Simulation summary

compound & space group & case & method & remark & result \\
\hline
GaKH$_{2}$ & Cmcm, no. 63 & (001) facet, t$_{film}$ = 9.0 Å & r2SCAN-L & - & ionization potential (IP) 2.9 eV \\
AlP & P42/mnm & (001) surface, 11.7 Å film & PBEsol+D3(BJ) & - & ionization potential (IP) 5.8 eV \\
Al$_{4}$Ca$_{5}$ & C2/m, no. 12 & Cd substituting for Al (Cd$_{Al}$) (next to 1 Al), on 1 of 16 sublattice sites & SG4 & doubtful: it includes the strain energy of another functional's geometry & ΔE$_{sub}$ -0.2 eV \\
Y$_{6}$AsSe$_{5}$ & C2/m, no. 12 & (010) facet, t$_{film}$ = 12.1 Å & r2SCAN meta-GGA & - & average nearest-neighbor distance ⟨d$_{NN}$⟩ 2.822 angstrom; film thickness t from the outermost nuclear positions 10.43 angstrom; shortest interatomic distance 2.749 angstrom \\
Na$_{2}$K$_{3}$I$_{5}$ & Immm, no. 71 & (010) facet, t$_{film}$ = 10.3 Å & HSE06 hybrid DFT & - & surface energy γ 0.1 J m-2 \\
titanium monoselenide & P-6m2, no. 187 & (11-20) facet, t$_{film}$ = 8.4 Å & r2SCAN meta-GGA & - & E$_{vac}$ − E$_{F}$ 3.9 eV \\
BiLa$_{2}$Te & I4$_{1}$/amd, no. 141 & (001) facet, t$_{film}$ = 9.7 Å & DFT-LDA & doubtful & near-Fermi-level density of states (DOS, window half-width ≈ 0.2 eV) 0.464 states/eV per atom \\
barium titanate & C2/m, no. 12 & (001) facet, t$_{film}$ = 6.0 Å & r2SCAN meta-GGA & - & ionization potential (IP) 5.9 eV \\
beryllium diphosphide & P4$_{1}$2$_{1}$2, no. 92 & - & DFT (PBEsol) & - & mean atomic volume 16 Å³/atom \\
L12 Rh$_{3}$Ti & - & Mn substituting for Ti (Mn$_{Ti}$), on 1 of 8 sublattice sites & HSE06 hybrid DFT & doubtful & ΔE$_{sub}$ 2.2 eV \\
Al$_{5}$Ni$_{4}$Co$_{3}$Ti$_{2}$ & P4mm, no. 99 & - & DFT-LDA & - & near-Fermi-level density of states (DOS, window half-width ≈ 0.4 eV) 0.705 states/eV per atom \\
CrV$_{2}$Ti & P4/mmm, no. 123 & - & HSE06 hybrid DFT & - & near-Fermi-level density of states (DOS, window half-width ≈ 0.4 eV) 0.993 states/eV per atom \\